Simulation summary

compound  space group  case  measured  theory  remark  result
β-sodium borohydride  P4₂/nmc  V_{H}⁰, 24-atom supercell, referenced to the pure elements  -  GGA-PBEsol  -  formation enthalpy 2.0 eV
BFeNi (0 1 0)  Ima2  slab thickness = 10.0 Å  -  DFT-LDA  -  DOS within ~0.2 eV of EF 0.737 states/eV per atom; spin polarization near the Fermi level -51.16 %; maximum site-projected spin moment 2.838 μB
HfZrO4  P21/c  (001) surface, 5.3 Å film  -  GGA-PBE  -  electron affinity χ 3.2 eV
GeSiSn (1 0 0)  C2/m  18.6 Å layer with hydrogen surface passivation  -  HSEsol  -  electron affinity χ 3.9 eV
PtS₂Se₂Sn  Pm  isolated sheet, 3 layers thick  -  rev-vdW-DF2  -  calculated lowest direct band-gap energy E_dir 0.820 eV
Sc4Pd3PtSb4  P-43m  -  -  r²SCAN  -  formation enthalpy -1.2 eV per atom
L11 CuNi (11-20)  R-3m  slab thickness = 7.5 Å  -  revPBE  -  vacuum work function 4.3 eV
ordered MgS₀.₅Se₀.₅  R-3m  -  -  DFT-LDA  -  calculated lowest direct band-gap energy E_dir 2.571 eV
AuCuMg₂Sn₂  P-4m2  -  -  GGA-PBE  -  mean atomic volume 22 Å³/atom
RhGe  Pnma  (001) surface, 13.0 Å film  -  vdW-DF-cx  -  vacuum work function 4.6 eV
GeN₂OSi (1 0 0)  P2₁  slab thickness = 19.1 Å  -  HSE06@PBE  -  calculated E_gap 4.8 eV
Mg₂O₃Zn  P-3m1  Au_{Zn}, 1 of 4 replaced  -  rSCAN  doubtful: it includes the strain energy of another functional's geometry  substitution energy E_sub 5.1 eV
1T-hafnium diselenide  P-3m1  P_{Se}, 1 of 18 replaced  -  DFT-LDA  -  calculated E_LUMO − E_HOMO 0.000 eV
clausthalite (lead selenide)  -  (1 1 0) facet, slab thickness = 13.1 Å  -  HSE06@PBE  -  E_vac − E_VBM 4.8 eV
D022 titanium trialuminide (1 0 0)  I4/mmm  slab thickness = 5.7 Å  -  GGA-PBE  -  vacuum work function 4.4 eV
CsLuS₂ (11-20)  R-3m  slab thickness = 8.1 Å  -  r²SCAN  -  electron affinity χ 1.5 eV
AsB₂N  C2/m  -  -  r²SCAN  -  DOS within ~0.4 eV of EF 0.130 states/eV per atom
PtSe₄Sn  C2/m  isolated sheet, 1L  -  rev-vdW-DF2  -  E_vac − E_VBM 5.6 eV
AgCu₂Sn (0 1 0)  P2₁/m  slab thickness = 6.5 Å  -  DFT-LDA  -  γ_surf 1.1 J m-2
rock salt sodium fluoride  -  -  band gap = 11.5 eV (approximate value)  SCAN  -  calculated E_gap 7.0 eV
SSe₅Sn₃  R3  -  -  PBE+D3(BJ)  -  mean atomic volume 25 Å³/atom
ordered Sn₀.₂Si₀.₃Ge₀.₅  Cm  Ge_{Si}⁰ (site 2 of 3), supercell of 30 atoms  -  GGA-PBE  -  mean outward displacement of first-shell atoms from the defect site 0.051 Å; maximum displacement of a host atom from its unrelaxed position 0.053 Å
Cd₄MgO₆Zn  Cm  -  -  AM05  doubtful: it includes the strain energy of another functional's geometry  ΔH_mix relative to Mg₅ZnO₆ (C2/m) and Cd₅ZnO₆ (C2/m) 25.25 meV per atom
CoNiSi₄ (11-20)  R-3m  slab thickness = 3.8 Å  -  GGA-PBE  -  mean nearest-neighbor separation 2.304 Å; film thickness (nucleus to nucleus) 2.095 Å; min. internuclear distance 2.291 Å
Li₄Mg  C2/m  -  -  MEAM (force field)  -  wavenumber of the lowest-lying optical phonon at the Brillouin zone centre (negative if imaginary) 181.6 cm^-1
ordered Cs₀.₂₅K₀.₅Na₀.₂₅  P4/mmm  -  -  MACE-MPA-0 (machine-learned potential)  -  formation enthalpy 0.0 eV per atom
YInScAlN4  P2/m  -  -  GGA-PBE  -  D_calc 5.784 g cm⁻³; mean nearest-neighbor separation 2.214 Å; unit cell dimension a 5.477 Å; length of lattice vector b 3.266 Å; c-axis lattice parameter 5.640 Å; β angle of the conventional unit cell 109.3 deg
Lu2Si4TaNbO16  P-4m2  -  -  GGA-PBE  -  mean atomic volume 11 Å³/atom
CN₇Si₆  Pm  middle dopant–dopant configuration  -  PET-OMat-S (machine-learned potential)  -  E_int of the pair (< 0 for attraction) -0.104 eV
fluorite-type cobalt disilicide (1 1 1)  Fm-3m  slab thickness = 12.3 Å  -  GGA-PBEsol  -  mean nearest-neighbor separation 2.280 Å; film thickness (nucleus to nucleus) 10.47 Å; min. internuclear distance 2.267 Å
Al2InGa3N3P3  P31m  neutral Ga-on-Al antisite, 36-atom cell, from the pure elements  -  GGA-PBEsol  -  formation enthalpy 1.3 eV
ordered InSe₀.₅S₀.₅  P-6m2  S_{In}⁰ (next to 1 In and 3 S), 32-atom simulation cell, +0.8% equibiaxial strain parallel to (0001)  -  PBE+D3(BJ)  doubtful  net spin magnetic moment per cell 0.219 μB; maximum site-projected spin moment 0.045 μB